Compound, Symmetry, Functional, Result
triclinic C8H8N8O7, #2, r2SCAN+rVV10, mean Bader basin volume (C) 8.6 Å³; mean Bader basin volume (H) 4.2 Å³; mean Bader basin volume (O) 15.6 Å³; mean Bader basin volume (N) 10.7 Å³
monoclinic Cd3 Se1 Te2, #9, r2SCAN+rVV10, mean Bader basin volume (Cd) 23.8 Å³; mean Bader basin volume (Te) 43.9 Å³; mean Bader basin volume (Se) 35.4 Å³